| Formula | Space group | System | Functional | Remark | Result |
|---|---|---|---|---|---|
| elementary step HN(CH3)2* + * → N(CH3)2* + H* on Ir(111) | - | - | RPBE//rev-vdW-DF2 | not checked against measurements | reaction energy E_rxn, non-interacting separate adsorbates 0.54 eV |
| SiO2/Si3N4 interface | - | N atom (bonded to 3 Si at 1.70 to 1.74 Å; 1.1 Å into the amorphous SiO2 from the interface) in a stack | HSE06 | one small model of the interface | IAO-derived net atomic charge q(N) in the ground state -1.17 e |
| V–Cu pair (neutral atoms, isolated) | - | lowest-energy state found, with respect to the isolated atoms | scalar-relativistic MP2 | not checked against measurements | pair interaction energy at an interatomic distance of 0.25 Å 7320.4 eV; pair interaction energy at an interatomic distance of 0.3 Å 4715.1 eV; pair interaction energy at an interatomic distance of 0.35 Å 3209.0 eV; pair interaction energy at an interatomic distance of 0.4 Å 2284.9 eV; pair interaction energy at an interatomic distance of 0.45 Å 1618.4 eV; pair interaction energy at an interatomic distance of 0.5 Å 1132.8 eV |
| oxygen vacancy in amorphous In–Ga–Zn–O (In:Ga:Zn = 3:1:1) | - | sample #1 (168 atoms), Fermi level at the CBM, relative to ½O2 | HSE06 (relaxed in HSE06) | a learned potential made the glass; not checked against measurements | E_f at the most stable site (q = +2) 1.69 eV; E_f at the most stable site (q = 0) 2.53 eV |
| amorphous indium-gallium oxide (2:1 In:Ga) | - | Ga atom (bonded to 4 O; 3.48 Å from the defect) at interstitial H (charge -1; as H on metal; nearest metals In at 1.8 Å, In at 2.2 Å, Ga at 2.3 Å, In at 2.6 Å and Ga at 3.5 Å) | HSE06 on r2SCAN geometries | such values missed their lab check; a learned potential made the glass; usually not the lowest form at this charge | quadrupole interaction constant C_Q of the ⁷¹Ga nucleus 17.3 MHz |
| ZnInGaO4 | R3m | Hf on Ga's site, ordered model, charge +1 | HSE06 | its small supercell probably lowers the symmetry | hafnium–oxygen distance for the 3 closest oxygen neighbors 1.97 Å; harmonic hafnium–oxygen stretch constant for the 3 closest oxygen atoms 15.8 eV/Å²; 4th to 5th shortest Hf–O interatomic distance 2.04 Å; Hf–O stretching force constant for the 4th to 5th nearest O atoms 8.1 eV/Å² |
| Ni(CO)(a) → Ni(a) + CO(a) on the NiSi2(111) surface terminated by Si | - | - | r2SCAN+rVV10//rev-vdW-DF2 | this method puts whole depositions too far uphill | reaction energy E_rxn, non-interacting separate adsorbates 1.35 eV |
| Ta at the Mo(110)/TiN(001) coincidence interface | - | areal solute density 1/0.84 nm⁻², commensurate 12:10 surface cells, θ = 26.2°, ε(TiN) = -1.9%, -4.1% | RPBE | the same calculation in r2SCAN missed its lab check; an idealized interface, with no sites tried inside the TiN; the fracture surfaces are metastable | change in ideal work of separation per segregant atom, Rice-Wang thermodynamic model, segregant on the TiN fracture surface (negative if embrittling) 4.99 eV |